* Ga₃Mo₂Ti₃H (space group C2/m, no. 12): r²SCAN magnetic moment 0.00 μB per atom